Computed values

r²SCAN+rVV10 gives V (110) grown on BaZrO₃ (110), fit 2 (remark: this method failed a lab check: work of separation) a work of separation of 2.32 J/m². r2SCAN meta-GGA gives a Sm contact to CdTe (001) an interfacial energy per unit area (γ_int) of -2.06 J/m². r2SCAN meta-GGA gives zirconium nickel silicide (Zr₂Ni₂Si₃) [Cmcm] a modulus of elasticity in shear of 101 GPa and an E of 254 GPa. r²SCAN+rVV10 with HSE06 band edges gives the Cu₃NbSe₄ (110)/CuGaS₂ (101) heterojunction a band offset VBM(Cu₃NbSe₄) − VBM(CuGaS₂) of -0.0594 eV and a band offset CBM(Cu₃NbSe₄) − CBM(CuGaS₂) of -0.0946 eV. r²SCAN+rVV10 with HSE06 band edges gives a MoₓW₁₋ₓS₂ (x = 0.75)/MgAl₂S₄ heterobilayer a band offset CBM(Mo₀.₇₅W₀.₂₅S₂) − CBM(MgAl₂S₄) of -1.13 eV. revTPSS predicts that zirconium antimonide (Zr₃Sb) [I-4] has a cell volume per atom of 22.8 Å³ per atom. r²SCAN+rVV10 predicts that hexagonal NbN (10-10) grown on MgWO₄ (11-1) has a shortest film–substrate distance of 2.05 Å and an interfacial dipole of -0.350 eV. a dielectric-dependent hybrid + spin-orbit coupling predicts that the interface of YₓBi₁₋ₓScO₃ (x = 0.5) with BaₓSr₁₋ₓTiO₃ (x = 0.5) on a (001) K₀.₅Ag₀.₅NbO₃ substrate (remark: this method failed a lab check: barrier for electrons) has a band offset CBM(Ba₀.₅Sr₀.₅TiO₃) − CBM(Y₀.₅Bi₀.₅ScO₃) of -1.55 eV. r²SCAN+rVV10 with HSE06 band edges predicts that the BaF₂ (110)/SiO₂ (100) [I-42d] heterojunction, fit 2 has a band offset VBM(BaF₂) − VBM(SiO₂) of 0.491 eV and a band offset CBM(BaF₂) − CBM(SiO₂) of 1.50 eV. r²SCAN+rVV10 gives CrB (010) grown on Sb (01-15), fit 3 a work of separation of 2.50 J/m², a shortest film–substrate distance of 2.47 Å and a Φ(CrB) − Φ(Sb) of 0.0823 eV. r²SCAN+rVV10 gives MnAl (201) grown on TiSb₂ (110) a work of separation of 2.40 J/m², a shortest film–substrate distance of 2.47 Å and a Φ(MnAl) − Φ(TiSb₂) of -0.491 eV. r²SCAN+rVV10 gives GaP (110) grown on CaF₂ (110), fit 4 a work of separation of 0.452 J/m², a shortest film–substrate distance of 1.91 Å and an interfacial dipole of 2.30 eV. r²SCAN+rVV10 with HSE06 band edges predicts that the NaLuS₂ (10-14)/tetragonal BaTiO₃ (100) heterojunction has a band offset VBM(NaLuS₂) − VBM(BaTiO₃) of 1.79 eV and a band offset CBM(NaLuS₂) − CBM(BaTiO₃) of 1.76 eV. r²SCAN+rVV10 gives TiN (100) grown on Nd₂O₂Te (103) a shortest film–substrate distance of 2.03 Å and an interfacial dipole of -0.0497 eV. r²SCAN+rVV10 with HSE06 band edges gives the Bi₂GeTe₄ (0001)/cubic ZnS (110) heterojunction a band offset VBM(Bi₂GeTe₄) − VBM(ZnS) of 1.29 eV and a band offset CBM(Bi₂GeTe₄) − CBM(ZnS) of -1.77 eV. r2SCAN meta-GGA gives intermetallic HfFeAl [Amm2] a formation energy per atom of -0.39 eV/atom. r²SCAN+rVV10 predicts that Au (111) grown on K₃OI (100) (remark: this method failed a lab check: work of separation) has a work of separation of 0.929 J/m². r²SCAN+rVV10 predicts that cubic CsPbBr₃ (110) grown on WSe₂ (0001) has a work of separation of 0.180 J/m², a shortest film–substrate distance of 3.42 Å and an interfacial dipole of 0.129 eV. r²SCAN+rVV10 predicts that Mo (100) grown on ScTaO₄ (010) (remark: this method failed a lab check: work of separation) has a work of separation of 1.94 J/m². r²SCAN+rVV10 predicts that monoclinic MoO₂ (10-1) grown on Hf₂Ge (112), fit 2 has a work of separation of 3.38 J/m², a shortest film–substrate distance of 1.91 Å and a Φ(MoO₂) − Φ(Hf₂Ge) of 2.57 eV. r²SCAN+rVV10 predicts that MgF₂ (100) grown on CuPN₂ (101) has a work of separation of 0.770 J/m², a shortest film–substrate distance of 1.93 Å and an interfacial dipole of 0.667 eV. r2SCAN meta-GGA predicts that scheelite HfGeO₄ has a formation energy per atom of -2.83 eV/atom. r²SCAN+rVV10 predicts that Ta(110) on HfO2(001) (tetragonal zirconia structure) (remark: this method failed a lab check: a work of adhesion's change between two substrates) has a work of separation of 2.42 J/m², a metal–substrate work of adhesion W_a (not exceeding 2σ_metal) of 2.42 J/m² and a contact angle of 98.9 deg. r²SCAN+rVV10 predicts that Cu(001) on CaO(110) (rock salt structure) (remark: this method failed a lab check: a work of adhesion's change between two substrates) has a work of separation of 1.66 J/m², a metal–substrate work of adhesion W_a (not exceeding 2σ_metal) of 1.66 J/m² and a contact angle of 100 deg.